formula	space group	case	theory	result
alpha-Al2O3	R-3c, No. 167	In_Al, q = -2, In displaced from the lattice site after relaxation	r2SCAN meta-GGA	distance from In to O (the 3 nearest O among the neighbors of In and of its starting site) 2.19 Å; stretching force constant between In and O (the 3 nearest O among the neighbors of In and of its starting site) 7.2 eV/Å²; distance from In to O (the 4th to 6th nearest O among the neighbors of In and of its starting site) 2.52 Å; stretching force constant between In and O (the 4th to 6th nearest O among the neighbors of In and of its starting site) 0.9 eV/Å²
beta-Ga2O3	C2/m, No. 12	In_Ga, Ga_oct site, q = 0	r2SCAN meta-GGA	distance from In to O (the nearest O) 2.08 Å; stretching force constant between In and O (the nearest O) 9.1 eV/Å²; distance from In to O (the 2nd to 3rd nearest O) 2.10 Å; stretching force constant between In and O (the 2nd to 3rd nearest O) 8.5 eV/Å²; distance from In to O (the 4th nearest O) 2.16 Å; stretching force constant between In and O (the 4th nearest O) 5.9 eV/Å²
cubic In2O3	-	In position, site symmetry S6	GGA-PBEsol	distance from In to O (the 6 nearest O) 2.19 Å; stretching force constant between In and O (the 6 nearest O) 4.2 eV/Å²